According to r²SCAN, ZnAlAsS in R3m, no. 160 has a r²SCAN energy gap without spin-orbit interaction of 1.82 eV. At the r²SCAN level, RhPtIn$_2$ intermetallic in P4/mmm, no. 123 shows an interband ε$_2$ at 3 eV of 8.6 and an interband ε$_2$ at 5 eV of 8.7. According to r2SCAN shifted to the HSE06 gap, RbBa2Mg2F9 in R3m has a direct absorption edge (α = 1 μm⁻¹) of 9.49 eV, a theoretical offset of the absorption onset above the band gap of 0.02 eV, a direct absorption edge (α = 10 μm⁻¹) of 10.26 eV, a direct-transition absorption coefficient α(589 nm) of 0.00 per μm and a theoretical maximum power conversion efficiency of a 0.5 μm thick solar cell from direct absorption of 0.0 %. According to r²SCAN, Nb$_2$VCo$_3$ intermetallic in P6$_3$/mmc, no. 194 has a mean local plus induced spin moment per Co atom of 1.14 μB. At the HSE level, cesium neptunium chloride (Cs$_3$NpCl$_6$) in C2/m, no. 12 shows a theoretical smallest direct band-gap energy E$_g$,dir of 3.70 eV. At the r2SCAN+rVV10 level, Rb2LiSrCl5 in Cmc21 shows a VB1–VB2 splitting of 0.00 eV. According to r2SCAN shifted to the HSE06 gap, Ac$_2$In(SH)S$_4$ in Cmc2$_1$, no. 36 has a refractive index along the a axis at 589 nm of 2.52, a refractive index for 589 nm light polarised parallel to the b-axis of 2.57 and an index of refraction along c at a wavelength of 589 nm of 2.54. At the r²SCAN level, YMg$_3$Ni intermetallic in P2$_1$/m, no. 11 shows a reflectance at a wavelength of 450 nm of 62 %, a reflectance at a wavelength of 550 nm of 65 %, a reflectance at a wavelength of 633 nm of 64 % and a reflectance at a wavelength of 650 nm of 64 %. At the r²SCAN level, strontium platinum gallium boride (Sr$_2$Pt$_6$GaB) in R$\bar{3}$m, no. 166 shows an EFG V$_{zz}$ (Sr) of 1.52 ×10²¹ V/m², an electric field gradient asymmetry η at the strontium nucleus of 0.00, a size of the Sr NMR quadrupolar coupling C$_Q$ of 11.2 MHz, a highest zero-field quadrupole resonance frequency of the Sr nuclei of 1.87 MHz, an EFG V$_{zz}$ (Ga) of -11.8 ×10²¹ V/m² and an electric field gradient asymmetry η at the gallium nucleus of 0.00. At the r²SCAN level, FeCo$_3$Ir intermetallic in C2/m, no. 12 shows a free-carrier plasma frequency of 5.21 eV, a Fermi velocity v$_F$ (rms) of 4.24 ×10⁵ m/s, a ρ$_{0λ}$ product of 9.21 ×10⁻¹⁶ Ω m², a minimum unscreened plasma frequency of 5.06 eV, a ħω_p (max) of 5.34 eV and a resistivity–mean free path product along the best axis of 8.10 ×10⁻¹⁶ Ω m². According to r²SCAN, ordered CaIn$_{4.5}$Ga$_{0.5}$ in P4/mmm, no. 123 has a N_3d(E$_F$) of Ca in states/(eV·Ca atom) of 0.38, a N_5s(E$_F$) of In in states/(eV·In atom) of 0.098, a N_5p(E$_F$) of In in states/(eV·In atom) of 0.32, a N_4s(E$_F$) of Ga in states/(eV·Ga atom) of 0.17 and a N_4p(E$_F$) of Ga in states/(eV·Ga atom) of 0.24. According to r2SCAN+rVV10, TaNi$_2$TeSe$_2$ in P2$_1$/m, no. 11 has a shear modulus G of 19.4 GPa, an elastic modulus of 49.4 GPa, a ν of 0.27, a theoretical density of 7.68 g/cm³, a bulk modulus B of 26.7 GPa and a universal anisotropy index (5G_V/G$_R$ + K$_V$/K$_R$ − 6) of 6.7. At the r²SCAN level, Sc$_5$Pd$_2$Pt intermetallic in I4/mcm, no. 140 shows an average Bader charge of Sc of 1.44 e, an average Bader charge of Pd of -1.99 e and an average Bader charge of Pt of -3.22 e. According to r²SCAN, cesium thallium magnesium fluoride (CsTl$_2$MgF$_5$) in Immm, no. 71 has an electron effective mass for density of states calculations of 1.1 m0, an effective conduction band density of states (300 K) of 3.1e+19 cm⁻³, a CB1–CB2 separation of 0.18 eV, a hole effective mass of 4.6 m0, a hole DOS mass m$_{dh}$ of 8.4 m0 and a N$_v$ at 300 K of 6.1e+20 cm⁻³. According to r²SCAN, MgRhPtSn intermetallic in I$\bar{4}$m2, no. 119 has a reflectance trough wavelength of 500 nm and a minimum reflectance of the dip of 43 %. At the r²SCAN level, Sr2MgAu4Al3 in P-4m2 shows a size of the Mg NMR quadrupolar coupling C$_Q$ of 5.78 MHz and a highest zero-field quadrupole resonance frequency of the Mg nuclei of 1.73 MHz. According to r²SCAN, Co4Rh5 in I4/mmm has a mean atomic volume of 12.8 Å^3/atom. At the r²SCAN level, yttrium palladium fluoride (YPd$_2$F$_{11}$) in I4/mcm, no. 140 shows a nearest-neighbour bond length d(Pd–F) of 1.83 angstrom and a nearest-neighbour bond length d(Y–F) of 2.28 angstrom. At the r2SCAN+rVV10 level, ZrTe$_2$I$_2$ in C2/m, no. 12 shows an average Bader charge of Zr of 1.81 e, an average Bader charge of Te of -0.36 e and an average Bader charge of I of -0.55 e. At the r²SCAN level, sodium barium gallium sulfide (NaBaGaS$_3$) in Pnma, no. 62 shows an electron effective mass for density of states calculations of 0.67 m0, an effective conduction band density of states (300 K) of 1.4e+19 cm⁻³, a CB1–CB2 separation of 0.01 eV, a hole effective mass of 0.83 m0, a hole DOS mass m$_{dh}$ of 2.4 m0 and a N$_v$ at 300 K of 9.5e+19 cm⁻³. At the r²SCAN level, palladium platinum silicide (Pd$_2$PtSi) in Fmmm, no. 69 shows a real part ε$_1$ of the complex permittivity for 633 nm light of -1.7 and an ε″(633 nm) of 30. At the r²SCAN level, BaOsH9 in P63/mmc shows a reflectance at a wavelength of 450 nm of 21 %, a reflectance at a wavelength of 550 nm of 21 %, a reflectance at a wavelength of 633 nm of 24 % and a reflectance at a wavelength of 650 nm of 26 %. At the r²SCAN level, yttrium tungsten nitride (YWN$_3$) in Ama2, no. 40 shows a hole mass along the a-axis of 0.39 m0, a m$_h$* (∥ b) of 6.6 m0 and a hole mass parallel to the c-axis of 9.1 m0. At the r²SCAN level, KHgIn$_3$ intermetallic in I4mm, no. 107 shows an EFG V$_{zz}$ (K) of 0.63 ×10²¹ V/m², an electric field gradient asymmetry η at the potassium nucleus of 0.00, a size of the K NMR quadrupolar coupling C$_Q$ of 0.916 MHz and a highest zero-field quadrupole resonance frequency of the K nuclei of 0.458 MHz.